Calculated properties

Calculations on gaseous GaCl2(NH3) (name: amminedichlorogallium) with binary-encounter-Bethe (BEB) theory on G0W0 levels//ωB97X-D3(BJ) (remark: this method missed its lab check) yield a peak electron-impact total ionization cross section (TICS) of 13.5 Å².
With r2SCAN+rVV10, we obtain for a surface Si atom (bonded to F and 3 Si, and to N of the adsorbate; 1.2 Å below the adsorbate-free surface's top heavy atom) beside intact adsorbed Ti(NMe2)4 on F–Si(100)(2×1) with one Si–F bond per dimer atom (coverage 0.85 × 10¹⁴ cm⁻²) (remark: partly dissociated, with a bond stretched by over 18%; at best metastable, as a reacted form is lower) a bond distance R(Si–F) of 1.88 Å, a minimum Si–Si bond length of 2.38 Å, a longest Si–Si bond of 2.50 Å and a Si–N(ads) bond length of 1.86 Å.
With DFT-HSE06, we obtain for Zn substituting for Al near the a-Al2O3/a-InGa3Zn2O8 interface (site in the amorphous InGa3Zn2O8 film, 0.2 Å off interface 1, CN = 5 (O)) (remark: one site in one model) a net spin magnetic moment in charge state 0 of 1 μB, a distance from the Zn atom to its nearest bonded neighbor, O, in the 0 charge state of 1.874 Å, an IAO charge of the Zn atom, charge state 0 of 1.55 e and a Hirshfeld spin moment of the O atom carrying the most spin, charge state 0 of 0.52 μB.
With r2SCAN + T-matrix and Boltzmann transport, we obtain for a substitutional Na impurity at the In site in indium gallium zinc oxide in R3m (ordered host, 1×10²⁰ defects per cm³ in charge state -2, at 300 K, within the RTA, excluding free-carrier scattering) (remark: this method missed its lab check on dopants that give free carriers; the defect's scattering is probably a little low; the change in the bonds probably reaches beyond the atoms calculated; the real, disordered material conducts heat much less well) a Λph at 50% cumulative κph of 190 nm.